VMn₇N₂ (P4/mmm, tetragonal) was studied in DFT (LDA) (remark: doubtful), where its magnetic moment equals 0.2 Bohr magnetons per atom. Within PBE+D3(BJ), a (110)-oriented B1 lithium chloride surface (t_film = 5.4 Å) is found to have a valence band maximum below the vacuum level of 6.3 eV. Within DFT (LDA), the (100) surface of KZnBi (P4/nmm) (9.4 Å film) is found to have a computed VBM–CBM gap of 0.0 eV. a (10-10)-oriented wurtzite magnesium telluride surface (t_film = 4.0 Å) was studied in DFT-r2SCAN, where its valence band maximum below the vacuum level equals 6.1 eV. Within r2SCAN+D4, a (001)-oriented ZnSb₂ surface (Pa-3, cubic) (t_film = 9.8 Å) is found to have a γ_surf of 0.4 J/m2. A phosphorus-for-carbon substitution (site 2 of 2) in Zr₂CN (P-3m1, trigonal) (site fraction 1/9) was studied in DFT-PBE, where its a equals 3.320 Å, its cell parameter along the c axis equals 16.21 Å, its mean distance between the dopant and its 6 nearest neighbours equals 2.487 Å and its relative change in volume per atom equals 2.136 %. Within rVV10, a (111)-oriented slab of niobium-tin (~7 Å thick) is found to have an electron work function of 4.8 eV. Mg₂CdZnO₄ (P3m1, trigonal) was studied in DFT-PBE, where its frequency of the lowest Γ-point optical mode (negative values denote imaginary frequencies) equals 55.14 cm^-1. The (10-10) surface of wurtzite GaAs (P63mc) (3.5 Å film) was studied in HSE06@PBE, where its valence band maximum below the vacuum level equals 5.7 eV. Experimentally, GaAs (F-43m) has an ionisation energy of 5.4 eV (clean surface prepared in UHV, approximate). The (010) surface of TaNbAsP (Imm2) (5.2 Å film) was studied in rev-vdW-DF2, where its computed VBM–CBM gap equals 0.0 eV. a (111)-oriented vacancy-ordered double perovskite cesium hafnium chloride surface (t_film = 5.9 Å) was studied in DFT-PBE, where its valence band maximum below the vacuum level equals 6.8 eV. Within DFT-HSE06, a (001)-oriented diamond cubic silicon surface (d_slab = 5.4 Å, hydrogen termination) is found to have a computed min. direct gap of 2.771 eV. Measurements on bulk Si (Fd-3m) find a smallest direct gap of 3.4 eV (298 K, at Γ). Within DFT-PBEsol, Ge2BiSbSe5 (Cm) is found to have a mean Bi–neighbor distance (6 nearest neighbors) of 2.922 Å. Cd₁₂Se₉TeS₂ (Cm, monoclinic) was studied in PET-OMat-S (machine-learned potential), where its Voigt–Reuss–Hill shear modulus equals 15.43 GPa, its isotropic Young's modulus in the Voigt–Reuss–Hill (VRH) scheme equals 41.54 GPa, its highest zone-center phonon frequency of the computed cell equals 254.4 cm^-1, its enthalpy of mixing ΔH_mix from the Cm end members Cd₄Se₃Te and Cd₄Se₃S equals -2.031 meV/atom, its Poisson's ratio (Hill) equals 0.346 and its isotropic aggregate VP equals 3.535 km/s. Within rev-vdW-DF2, a (110)-oriented TiWRh₂ surface (P4/mmm, tetragonal) (t_film = 3.9 Å) (remark: doubtful) is found to have a mean density of states in a window of roughly ±0.2 eV centred on EF of 0.570 states/eV per atom. ordered In₀.₅Ga₀.₅P (P3m1, trigonal) was studied in MACE-MPA-0 (machine-learned potential), where its cell volume per atom equals 24 Å³ per atom. Within DFT-PBEsol, a (110)-oriented cubic magnesium stannide surface (t_film = 9.5 Å) is found to have a mean NN distance of 2.881 Å, a geometric slab thickness excluding atomic radii of 7.377 Å and a shortest interatomic distance d_min of 2.851 Å. The (11-20) surface of wurtzite SiGe (P63mc) (3.9 Å film, hydrogen-capped) was studied in DFT (LDA) (remark: doubtful: it includes the strain energy of another functional's geometry), where its excess energy per unit surface area vs. the bulk and free H₂ molecules equals 0.092 J/m2. Sc₅GaN₆ (C2/m, monoclinic) was studied in DFT-PBE (remark: without LO-TO splitting), where its maximum zone-center phonon frequency (no LO-TO splitting) equals 635 cm^-1. A neutral selenium vacancy defect (site 1 of 2) in Zn₃S₂Se (P3m1, trigonal) (36-atom supercell, referenced to the pure elements) was studied in DFT (LDA), where its defect formation energy equals 3.3 eV. The (110) face of tiemannite (mercury selenide) (t_film = 8.7 Å) was studied in DFT-HSE06, where its valence band maximum below the vacuum level equals 5.8 eV. In experiments on HgSe (F-43m), the ionisation energy is 5.8 eV (photoelectric threshold). A neutral niobium vacancy defect in NbMoS₂Se₂ (P3m1, trigonal) (24-atom supercell, referenced to the pure elements) was studied in PBE+D3(BJ), where its defect formation energy equals 4.7 eV. Within HSE06@PBE, a (0001)-oriented β-silicon nitride surface (P6₃/m, hexagonal) (t_film = 4.4 Å) is found to have a computed min. direct gap of 2.783 eV. Measurements on bulk Si3N4 (c (cubic), Fd-3m) find a band gap of 4.8 eV. Cl substituting for Te in a sheet of HfSeTe (14.3% Cl) was studied in DFT-PBE (remark: doubtful), where its mean density of states in a window of roughly ±0.4 eV centred on EF equals 0.226 states/eV per atom. HfTiGe₂Si₂ (C2, monoclinic) was studied in DFT-PBE, where its mean density of states in a window of roughly ±0.2 eV centred on EF equals 0.340 states/eV per atom. Within DFT (LDA), a (100)-oriented WGeSi surface (I4mm, tetragonal) (t_film = 4.9 Å) (remark: doubtful: it includes the strain energy of another functional's geometry) is found to have a γ_surf of 2.5 J/m2. Within revPBE, HfTiZr2Nb2N6 (Amm2) (remark: doubtful: the cell and its end members may not have kept one structure) is found to have an enthalpy of mixing ΔH_mix from the I4mm end members HfZrNbN₃ and TiZrNbN₃ of 3.505 meV/atom. a (11-20)-oriented TaTiSi₂ surface (R-3m, rhombohedral) (t_film = 3.6 Å) was studied in DFT-PBEsol, where its γ_surf equals 2.0 J/m2. Within HSE06@PBE, a neutral antimony antisite on the gallium site in GaAlPSb (Pmm2, orthorhombic) (supercell of 32 atoms) is found to have a computed largest energy gap near the Fermi level of 0.480 eV and a computed occupied-unoccupied gap of 0.480 eV. The (0001) surface of AlGaO3 (R-3) (17.7 Å film) was studied in DFT (LDA), where its valence band maximum below the vacuum level equals 7.0 eV. molybdenum trioxide (P6/mmm, hexagonal) was studied in DFT-PBEsol, where its Voigt–Reuss–Hill shear modulus equals 106.6 GPa, its isotropic Young's modulus in the Voigt–Reuss–Hill (VRH) scheme equals 264.8 GPa, its C11 equals 357.3 GPa, its C12 equals 82.97 GPa, its C13 equals 34.27 GPa and its C33 equals 532.9 GPa. Within DFT-PBEsol, a (010) film of WMo (about 9 Å thick ({110} on the underlying cubic axes), with Nb for the outermost Mo) is found to have a mean density of states in a window of roughly ±0.2 eV centred on EF of 0.707 states/eV per atom.